{"formula": "ordered MgSe0.5S0.5", "sg": "P-4m2", "xc": "DFT-LDA", "remark": "doubtful: it includes the strain energy of another functional's geometry", "ΔE_mix vs. F-43m MgSe and F-43m MgS [meV per atom]": 6.452}